At the PBEsol level, the band of the Si-Si stretch of SiH2 bonded to two Si (mixed with the Si-Si stretch of SiH3 bonded to Si; one mode per cell) at the reacting site before the step Si2H5* → SiH* + SiH4(g) (at two bonded surface atoms (Si-Si2H5 and Si-H)) on otherwise H-saturated Si(110) surface (simulation cell of 1.3 nm²) (remark: not checked against measurements; less sure, as it couples to atoms that were held) shows an infrared intensity (per cell, field normal to the surface) of 0.0 km/mol.
At the HSE06-D3(BJ) level, the band of the umbrella of CH3 bonded to Si (3 modes per cell) at the reacting site after the step O-H* + SiMe3(NMe2) → O-SiMe3* + HNMe2 on α-quartz SiO2(10-10) with 7.6 vicinal silanols per nm² (1.3 nm² cell) (remark: not checked against measurements; the product may have lower forms) shows an infrared intensity (per cell, field normal to the surface) of 19 km/mol.
According to r2SCAN+rVV10, the band of the C-H stretch of CH3 bonded to N (the 3rd highest in wavenumber of 3 such; one mode per cell) at the reacting site after the step N-H* + Hf(NMe2)4 → N-Hf(NMe2)3* + HNMe2 on amorphous Si$_{3}$N$_{4}$ with surface NH$_{2}$ (4.3 nm⁻²) and NH (4.3 nm⁻²) (simulation cell of 1.2 nm²) (remark: not checked against measurements; one small patch, and a learned potential made the glass; the product may have lower forms) has an infrared intensity (per cell, field normal to the surface) of 0.0 km/mol.
According to rev-vdW-DF2, the band of the bend of OH bonded to Ga and In (the higher in wavenumber of 2 such; one mode per cell) at the reacting site after the step O-H* + HfCl4 → O-HfCl3* + HCl on OH-terminated amorphous InGaZnO$_{4}$ (6.9 OH nm⁻²) (simulation cell of 1.2 nm²) (remark: not checked against measurements; one small patch, and a learned potential made the glass; the product may have lower forms) has an infrared intensity (per cell, field normal to the surface) of 4.7 km/mol.